Computed values

## a-SiO2 surface with an areal OH density of 4.1 × 10¹⁴ cm⁻², reaction O-H* + SiH3(NiPr2) → O-SiH2(NiPr2)* + H2 (first ligand exchange), 1.45 nm² cell
r2SCAN+rVV10 results
remark: not checked against measurements; includes a rearrangement after desorption; one patch of a glass that a learned potential made
desorption energy E_des of the gaseous product: -0.20 eV

## β-Si3N4(0001) surface with 6.0 NH2/nm² and 6.0 NH/nm², reaction N-H* + Ta(NMe2)5 → N-Ta(NMe2)4* + HNMe2 (first ligand exchange), 1.50 nm² cell
rev-vdW-DF2//r2SCAN+rVV10 results
remark: not checked against measurements; includes a rearrangement after desorption
E_des of the gaseous product: -0.68 eV

## hydroxylated monoclinic HfO2(-111) surface with terminal and bridging OH densities of 2.3 and 2.3 nm⁻², respectively, reaction O-H* + MoF6 → O-MoF5* + HF (first ligand exchange), 1.31 nm² cell
HSE06-D3(BJ)//r2SCAN+rVV10 results
remark: not checked against measurements; includes a rearrangement after desorption; other bonds change too
E_des of the gaseous product: -0.41 eV

## clean Si(001)-(2×1) apart from the reaction site, reaction H* + H* → H2(g) (recombinative desorption) at facing atoms of two dimer rows (Si-H and Si-H), 2.36 nm² cell
HSE06-D3(BJ)//r2SCAN+rVV10 results
remark: not checked against measurements; a bare dimer is flat rather than buckled in some state; a state with two lone dangling bonds may have a lower, spin-polarized form; includes a rearrangement after desorption; its electronic state is in doubt
E_des of the gaseous product: -0.27 eV